{"formula": "GaMe3 adsorbed on α-cristobalite SiO2(101) with 4.9 single silanols per nm²", "case": "coverage 0.61 per nm², intact", "xc": "r²SCAN+rVV10", "shortest bond from adsorbate Ga to surface O [Å]": 2.26, "maximum adsorption-induced Ga–C bond length change [Å]": 0.023}
{"formula": "Si(100) (2×1) reconstructed surface with every dimer atom capped by one Cl", "case": "reaction B2H6 → B2H5* + H* (opening one of the surface's Si-Si bonds), 1.18 nm² cell, gas at 10 Pa", "xc": "transition-state theory on HSE06-D3(BJ)//r²SCAN+rVV10", "remark": "r2SCAN+rVV10 missed its lab check on sticking probabilities; the product can fall back, so it assumes a further step that takes 1 s; with estimated vibrations", "log10(net TOF / s⁻¹) at 150 °C, without competing reactions": -25.8, "log10(net TOF / s⁻¹) at 250 °C, without competing reactions": -20.7, "log10(net TOF / s⁻¹) at 350 °C, without competing reactions": -18.7, "log10(net TOF / s⁻¹) at 450 °C, without competing reactions": -17.7}